Calculated properties

An O atom (of a hydroxyl; neighbours Ga at 1.85 Å (which has 4 O), Zn at 2.00 Å (4 O); H at 0.974 Å; 0.97 Å from the defect) at interstitial H (charge +1; as a hydroxyl; nearest metals Ga at 2.4 Å, Zn at 2.5 Å, Ga at 3.2 Å, Ga at 3.3 Å and In at 3.4 Å) in non-crystalline InGaZnO₄ formed by cooling at 270 kelvin per picosecond (broadening width 1 eV, energies corrected to reproduce the experimental peak in ZnO) was studied in LAK with a full core hole on r2SCAN geometries (remark: not checked against measurements; a learned potential made the glass), where its peak cross-section of the O K-edge absorption (1st of 2 peaks) equals 1.82 Mb and its peak cross-section of the O K-edge absorption (2nd of 2 peaks) equals 0.47 Mb.